| formula | case | theory | r(F-H) at the TS, bond broken [Å] | ω_imag at the TS, lower bound on its absolute value [1/cm] |
|---|---|---|---|---|
| clean Ni(111) | etch step HF(g) → F (on 3 Ni) + H (on 3 Ni) (HF breaking its H-F bond), surface unit cell of 0.83 nm² | r2SCAN+rVV10 | 1.34 | 998 |